Computed values

Crystal, Space group, System, Functional, Remark, Result
Mn3FeSi4, R3, single indium impurity atom, r²SCAN, -, heat of solution of In 2.05 eV; heat of solution of In at saturation 2.05 eV; change of volume by one atom of In 11.9 Å³
Gd2GaSn, Amm2, -, r²SCAN, the magnetic order is undecided, net magnetic moment 3.82 μB/atom
NbIrTe5, Cmcm, -, r²SCAN+rVV10, -, net magnetic moment 0.00 μB/atom
Cd3O2S, Cc, -, r²SCAN+rVV10, -, density 5.99 g/cm³; energy above competing phases 109 meV/atom; cohesive energy 3.16 eV/atom
vanadium antimonate, Pbcn, -, G₀W₀@r²SCAN, -, computed band gap by G0W0 3.63 eV
LaNiGeH, P4/nmm, "(103) surface, no spin", r²SCAN, -, work function 3.38 eV
Tb2MgPt2, P4/mbm, -, r²SCAN, -, formation energy -1.14 eV/atom
ScBC, Cmcm, -, r²SCAN+rVV10, -, formation energy -0.65 eV/atom
delta-tantalum oxynitride, -, -, r²SCAN+rVV10, -, formation energy -2.14 eV/atom
ordered AgTe0.5S1.5, Cc, neutral Ag-site vacancy, r²SCAN+rVV10, -, change of the net moment by a vacancy 0.00 μB
SrBiSbO6, P312, -, HSE06, -, computed least direct gap 3.44 eV
CaAg16Cd7Si8S32, Cm, -, r²SCANh, -, formation energy -0.66 eV/atom
Sr2BiVO6, Cmc2_1, -, HSE06, -, computed least direct gap 4.19 eV
ThNiAl (11-21), P-62m, non-spin-polarized, r²SCAN, -, surface energy 1.44 J/m2
NbTe5, Cmcm, non-spin-polarized, r²SCAN+rVV10, -, density 6.33 g/cm³; cohesive energy 3.47 eV/atom; states at Fermi level 0.396 per eV per atom
YTaRu2, Fm-3m, -, r²SCAN, -, density 11.36 g/cm³; energy above competing phases 87 meV/atom; cohesive energy 6.54 eV/atom; states at Fermi level 0.14 per eV per atom